DFT results

crystal  space group  case  method  remark  result
intermetallic Ca<sub>3</sub>MgPd<sub>8</sub>  R3m, no. 160  Ti dopant on a Ca site (TiCa) (next to 3 Ca, 1 Mg and 12 Pd), 1 in every 12 substituted  HSE06 hybrid DFT  doubtful: it includes the strain energy of another functional's geometry  substitution energy 1.39 eV
lanthanum manganese zinc nitride La<sub>2</sub>MnZnN  P4/mmm, no. 123  -  r2SCAN meta-GGA  -  average DOS within approximately ±0.4 eV of the Fermi level 0.565 states/eV per atom; maximum atom-resolved spin moment 3.136 μ_B
inverse perovskite Sr<sub>3</sub>GeO(001) slab  Pnma, no. 62  film 14.1 angstroms in thickness  BEEF-vdW  -  electron affinity 2.19 eV
MoSiGe  Cmmm  -  optB88-vdW  -  average DOS within approximately ±0.4 eV of the Fermi level 0.180 states/eV per atom
intermetallic La<sub>3</sub>Ru<sub>2</sub>Cu<sub>4</sub>(001) slab  C2/m, no. 12  film 8.0 angstroms in thickness  optB88-vdW  -  γ<sub>surf</sub> 1.12 J m⁻²
niobium vanadium oxide NbV<sub>3</sub>O<sub>10</sub>  Pm, no. 6  -  DFT (PBEsol)  doubtful: it relaxed to a cell whose proportions differ from the given one's by over 8%  compression modulus 100 GPa
AuCu3-type UIr<sub>3</sub>(111) slab  -  film 11.6 angstroms in thickness  HSE06 hybrid DFT  -  vacuum work function 4.26 eV
intermetallic Sc<sub>2</sub>Pt<sub>3</sub>Al  R-3m, no. 166  -  r2SCAN+D3(BJ)  -  average DOS within approximately ±0.4 eV of the Fermi level 0.492 states/eV per atom